hybrid DFT (HSE06) gives an O atom (bonded to 2 Ga at 1.78 to 1.93 Å and 1 Al at 1.92 Å; 2.7 Å from the defect's centre; 0.7 Å into the amorphous InGaZnO4 from the interface) at an O vacancy with added F (charge +1; 2.3 Å into the amorphous InGaZnO4 from the interface) in a stack of a-Al₂O₃/a-InGaZnO₄ stack (remark: one small model of the interface) a ground-state IAO charge of O of -0.81 e.
hybrid DFT (HSE06) gives an O atom (bonded to 2 Si at 1.65 Å with an angle of 129°; 2.7 Å from the defect's centre; 1.0 Å into the Si from the interface) at a Si dangling bond (backed by three Si, a centre of the Pb family) with added OH (charge 0; 0.3 Å into the Si from the interface) in a stack of model structure 3 for the SiO₂-on-Si(001) system (remark: one small model of the interface; includes a wider rearrangement of the stack; atoms move off their sites) a ground-state IAO charge of O of -0.88 e.